Computed values

[B2GP-PLYP-D3(BJ)//ωB97X-D3(BJ)] gaseous CoH(cod)⁺, doublet, rearranged, cation of: (1,5-cyclooctadiene)hydridocobalt (remark: a ground state's spin is unsure): electronic energy of the quartet relative to the doublet = 0.28 eV
[ωB97M-V//ωB97X-D3(BJ)] gaseous PdF(acac)⁺, doublet, cation of: (acetylacetonato)fluoropalladium: electronic energy of the quartet relative to the doublet = 0.48 eV
[B2GP-PLYP-D3(BJ)//ωB97X-D3(BJ)] gaseous Co(SiH3)(CO)⁺, doublet, rearranged, cation of: carbonyl(silyl)cobalt: electronic energy of the quartet relative to the doublet = 0.25 eV
[r²SCAN-D4//ωB97X-D3(BJ)] gaseous MnCp(CO)(PH3)⁻, doublet, anion of: carbonyl(cyclopentadienyl)(phosphine)manganese (remark: the quartet is spin-contaminated, so the true gap may differ much): electronic energy of the quartet relative to the doublet = 0.70 eV
[ωB97M-V//ωB97X-D3(BJ)] gaseous Fe(chd)(CO)3⁺, doublet, cation of: tricarbonyl(1,3-cyclohexadiene)iron: electronic energy of the quartet relative to the doublet = 0.41 eV